First-principles data

ωB97X-D3(BJ) run on gaseous MoBr(CO)2⁻, triplet, anion of: bromodicarbonylmolybdenum finished: Hirshfeld atomic charge of Mo = 0.16 e, Hirshfeld atomic charge of Br = -0.45 e, Hirshfeld charge on each CO ligand = -0.36 e, Hirshfeld spin population on the Mo atom = 1.82, Hirshfeld spin population on the Br atom = 0.02, Hirshfeld-integrated spin density on each CO fragment = 0.08
vdW-DF2 run on HCl adsorbed on bare Cu(111), coverage 1.14 per nm², intact (remark: the same calculation in r2SCAN+rVV10 missed its lab check) finished: binding energy to the surface (negative if bound) = -0.16 eV
PBE0-D3(BJ) on r²SCAN+rVV10 geometries run on SiO2 (amorphous), one HF molecule, at one cell's bottleneck, in a ring of 7 Si and 7 O atoms, centred 2.22 Å from the nearest atom of the undisturbed glass, closest contact H to O 1.51 Å (remark: not checked against measurements; a learned potential made the glass; one of the path's saddles is unconfirmed, so the barrier may be too low) finished: permeation barrier (highest point on the lowest-barrier path through the glass, relative to the free gas) = 0.16 eV, energy barrier for diffusion along the easiest path through the glass (highest point minus lowest-energy site) = 0.58 eV
r²SCAN+rVV10 run on Y,Ce-codoped polar orthorhombic (Pca2_1) Hf0.5Zr0.5O2 with Y on 12.5% and Ce on 6.25% of the cation sites and compensating vacancies on 3.12% of the O sites, stress-free, one quasi-random Hf13Zr13Y4Ce2O62 cell, single domain, axis 1 the long one and 3 along the polarization as counted from fluorite (remark: not checked against measurements; the polar phase is strongly distorted; a more distorted form of the stress-free polar phase is lower) finished: elastic constant C11 = 348 GPa, elastic constant C22 = 403 GPa, elastic constant C33 = 396 GPa, elastic constant C23 = 140 GPa, elastic constant C13 = 118 GPa, elastic constant C12 = 134 GPa